Simulation summary

Within r2SCAN, Zr2CN in P4/mmm (remark: 100% if the elements aren't told apart) is found to have a share of the equilibrium shape on its main form of face of 68 %.

KSc2Hf5N8 in R-3m was studied in r2SCAN, where its share of the equilibrium shape on its main form of face equals 59 %, its elongation of the equilibrium shape equals 1 and its sphericity of the equilibrium shape equals 0.71.

Within r²SCAN+rVV10, Cu2HgSnTe2S2 in C2 (remark: 27% if the elements aren't told apart) is found to have a share of the equilibrium shape on its main form of face of 19 %.

Within r²SCAN+rVV10, CsAgHfTeSe2 in Cmcm (remark: with most of the surface rearranged) is found to have a share of the equilibrium shape on its main form of face of 28 %, a flatness of the equilibrium shape of 1.04, an elongation of the equilibrium shape of 1.23 and a sphericity of the equilibrium shape of 0.94.

Within r²SCAN+rVV10, cadmium tin diarsenide (CdSnAs2) in P2/m is found to have a share of the equilibrium shape on its main form of face of 44 %.

Li3PtOHS2 in Immm was studied in r2SCAN, where its share of the equilibrium shape on its main form of face equals 41 %, its elongation of the equilibrium shape equals 2.26 and its formation energy of a 5 nm particle equals -1.168 eV per atom.

Ti4C3Bi in P21/m was studied in r2SCAN, where its share of the equilibrium shape on its main form of face equals 90 %.

Within r2SCAN, W4V2O17 in C2/m is found to have a share of the equilibrium shape on its main form of face of 62 %.

Within r2SCAN, CdAl4B7 in P-3m1 is found to have a share of the equilibrium shape on its main form of face of 68 %, a flatness of the equilibrium shape of 4.99 and an elongation of the equilibrium shape of 1.

CdMg2Te3 in Cc was studied in r²SCAN+rVV10, where its share of the equilibrium shape on its main form of face equals 33 % and its sphericity of the equilibrium shape equals 0.90.

Sc4Bi3Te in Cmmm was studied in r²SCAN+rVV10 (remark: 100% if the elements aren't told apart), where its share of the equilibrium shape on its main form of face equals 68 %.

Within r2SCAN, Fe2Ni7 in P-31m (remark: 62% if the elements aren't told apart) is found to have a share of the equilibrium shape on its main form of face of 41 %.